Computed values

| Crystal | Case | Functional | Remark | Result |
|---|---|---|---|---|
| chlorinated monoclinic HfO$_{2}$($\bar{1}$11) with 2.3 terminal Cl per nm² and 6.9 bridging Cl per nm² | recoil ejection of HfCl3 from the surface, kick along the outward normal to the group HfCl3 as a whole with ligands that it shared with its neighbours, which has 4 Hf-O and 5 Cl-Hf bonds to the surface and whose Hf lies 2.16 Å below the highest atom, 1.31 nm² cell at 0 K | RPBE on r²SCAN geometries | not checked against measurements | energy required to fully detach neutral HfCl$_{3}$ without re-optimisation of either fragment 11.65 eV |
| initially bare Al(110), then modified (added F: 2.2 per nm²) | recoil ejection of F from the surface, kick along the outward normal to the F atom, which has 1 F-Al bond to the surface and is outermost, 0.90 nm² cell at 0 K | r2SCAN | this method missed its lab check on differences between elements' cohesive energies | unrelaxed removal energy of neutral F (all atoms fixed) 5.48 eV |